Computed values

- VGeO4 in Cmmm, 1 + 1 superlattice: DFT (r2SCAN) (remark: doubtful) density of states within about 0.4 eV of the Fermi energy 0.285 states/eV per atom, spin polarization around the Fermi energy 99.30 %
- SnS2, sheet: DFT-LDA electron affinity 5.55 eV
- rhombohedral CoNiSi2Ge2 in R3m, No. 160, 2/2 superlattice: MACE-MPA-0 (machine-learned potential) G_VRH 49.29 GPa, Young's modulus (Voigt–Reuss–Hill average) 132.7 GPa, ω_max(Γ) of the simulation cell 353.6 cm⁻¹, Poisson's ratio (Voigt–Reuss–Hill average) 0.346, longitudinal sound velocity v_l (polycrystalline) 5.831 km/s, v_t (polycrystal) 2.832 km/s
- ZrSSe, sheet: HSE06@PBE electron affinity 4.74 eV
- Sb2SeTe2, sheet, two layers, parallel, Se over Sb: PBE+D3(BJ) (remark: doubtful) electron affinity 4.02 eV
- IrO2, sheet: DFT-LDA density of states within about 0.2 eV of the Fermi energy 0.816 states/eV per atom
- hexagonal LiCuSb in P63mc, No. 186: SevenNet-0 (machine-learned potential) (remark: doubtful: it relaxed to a cell whose proportions differ from the given one's by over 8%) formation energy from the elements -0.31 eV/atom
- InSe, sheet, bilayer, parallel stacking, Se above a hollow site: PBE+D3(BJ) interlayer binding energy of the bilayer 0.296 J/m2